IrF6* + SiI3* → IrF5* + SiFI3* on the Si-terminated IrSi(011) surface (b < a < c); harmonic transition-state theory on RPBE//rev-vdW-DF2 (remark: only an estimate, as no saddle converged); log10(k_f/s⁻¹) at 200 °C, per site at unit coverages: -19.8; log10(k_f/s⁻¹) at 300 °C, per site at unit coverages: -13.9; log10(k_f/s⁻¹) at 400 °C, per site at unit coverages: -9.8; log10(k_rev/s⁻¹) at 300 °C, per site at unit coverages: -19.6